compound; space group; theory; valence-band spin splitting [meV]; valence-band spin-splitting strength α_v [eV Å]; CB spin splitting [meV]; spin-splitting parameter α of the conduction band [eV Å]
triclinic cadmium orthoborate; P1̄, no. 2; r2SCAN+SOC; 0.00; 0.00; 0.00; 0.00